Ga on Zr's site in amorphous ZrB2 (mean over sites) was studied in PBEsol on r2SCAN geometries (remark: not checked against measurements; a learned potential made the glass; some hops differ from the host atom's; sites were chosen for an easy hop of the host's atom), where its binding energy to a neighbouring Zr vacancy (positive if they attract) equals 0.23 eV.